Simulation summary

formula & space group & case & functional & remark & result \\
\hline
Ti2RhAu3 & P4mm, no. 99 & - & DFT (LDA) & - & theoretical Eg 0.00 eV \\
Y3PAs2 & I4/mmm, no. 139 & - & PET-OMAD-S (machine-learned potential) & - & volume 23.2 Å3/atom \\
CrRu3Zn2 & P4/mmm & - & DFT-PBEsol & doubtful & magnetization M 0.11 μ_B/atom \\
V4Cr & R-3m, no. 166 & - & DFT-r2SCAN & - & density of states within about 0.4 eV of the Fermi energy 1.283 states/eV per atom \\
Ba2AgIrS4 & Amm2, no. 38 & (2+2) SL & TM & doubtful: it includes the strain energy of another functional's geometry & ΔEf -1.13 eV per atom \\
Zr8Cu2AsP & P4/m & 2 + 2 superlattice & DFT-r2SCAN & - & density of states within about 0.4 eV of the Fermi energy 0.832 states/eV per atom \\
InSH & Pm & - & MS0 & doubtful: it includes the strain energy of another functional's geometry & ΔEf -0.39 eV per atom \\
La4Se3S3 & P-1, no. 2 & (2+2) SL & GW (G₀W₀@r2SCAN) & - & median of the optical transition energies 5.832 eV \\
CoPtNiSi3 & R3m, no. 160 & - & DFT-PBEsol & - & ΔEf -0.44 eV per atom \\
Ca2MoWO8 & P2/c, no. 13 & (2+2) SL & MVS & - & hole effective mass (harmonic mean over directions) 2.196 m_0 \\
LiMgYAg & F-43m & 1 + 1 superlattice & DFT-HSE06 & - & volume 22.4 Å3/atom \\
Mn2SSe2 & - & 2D form & DFT-HSE06 & - & WF 5.88 eV \\
ZrTiS2 & Pmma, no. 51 & (1+1) SL & OFR2 & - & density of states within about 0.4 eV of the Fermi energy 0.531 states/eV per atom \\
In3Ga3P4As2 & C222, no. 21 & (1+1) SL & MS2 & doubtful: it includes the strain energy of another functional's geometry & ΔEf -0.29 eV per atom \\
Rb2Pt3S4 & Fmmm, no. 69 & - & DFT-PBEsol & - & hole effective mass (harmonic mean over directions) 0.999 m_0 \\
Ru2CuAl3 & Cmmm, no. 65 & - & DFT-r2SCAN & - & volume 13.1 Å3/atom \\